Task: estimate the r2SCAN meta-GGA result for an O atom (bonded to 2 In, 1 Ga and 1 Zn; 3.63 Å from the defect) at an O vacancy (charge +2; the missing O was bonded to 3 In and 1 Ga; nearest metals In at 2.0 Å, Ga at 2.2 Å, In at 2.4 Å, In at 2.8 Å and Zn at 3.5 Å) in amorphous InGaZnO4 of low density (4.75 g/cm³) (remark: not checked against measurements; a learned potential made the glass; without the cell's charged background, about 0.2 eV higher per unit of positive charge; with the core hole its sign may differ).
Answer: O 1s XPS binding energy shift (initial-state approximation) referenced to the mean of all O sites in the defect-free film 0.42 eV and ΔE$_B$(O 1s, initial state) with respect to the same site in the defect-free cell -0.10 eV

Q: What does r2SCAN meta-GGA give for an O atom (bonded to 1 In and 3 Zn; 3.04 Å from the defect) at an O vacancy holding one H (charge -1; as H on metal; the missing O was bonded to 4 Zn; nearest metals Zn at 1.8 Å, Zn at 1.9 Å, Zn at 2.4 Å, Zn at 2.6 Å and Zn at 3.2 Å) in a-In-Zn-O (cation ratio In:Zn = 1:5) (remark: not checked against measurements; a learned potential made the glass; it may ionize in a larger cell; metals trap two of the electrons, and in HSE06 such forms are almost never as stable as charge +1; without the cell's charged background, about 0.2 eV higher per unit of positive charge; with the core hole its sign may differ)?
A: The O 1s XPS binding energy shift (initial-state approximation) referenced to the mean of all O sites in the defect-free film is -0.12 eV and the ΔE$_B$(O 1s, initial state) with respect to the same site in the defect-free cell is 0.04 eV.